First-principles data

reaction Ru(cymene)(chd)* → Ru(chd)* + cymene* on Ru(10-15) precovered with 5.9 CO per nm², 1.69 nm² cell, chd: 1,3-cyclohexadiene, cymene: p-cymene / r²SCAN+rVV10//rev-vdW-DF2 (remark: the same calculation in rev-vdW-DF2 missed its lab check on clean surfaces' barriers; the barrier may be too high, as the path starts above the reactants' lowest state; any barrier to entering the layer is left out; only an estimate, as no saddle converged) / energy of the transition state relative to the gas-phase reactant: -3.76 eV